DFT results

HISS + transition-state theory with a kT/h prefactor predicts that a Si dangling bond (backed by three N) near the interface of Si3N4 on the polar faces of Al0.25Ga0.75N (5.1 Å into the amorphous Si3N4 from interface 2, the N face, (000-1), of Al0.25Ga0.75N against Si3N4, total charge 0, reaction: Si-H + H′2 → Si-H′ + HH′) (remark: one path at one site in one model; the products have a lower arrangement; not checked against measurements) has a log10 of the zero-point-corrected reverse rate per second (at 125 °C) of 4.3 and a log10 of the zero-point-corrected reverse rate per second (at 400 °C) of 8.0. RPBE//rev-vdW-DF2 predicts that SiH2F* → SiH2* + F* on the Si-terminated C54-TiSi2(111) surface (remark: not checked against measurements) has a reaction energy (each species adsorbed separately) of -0.06 eV.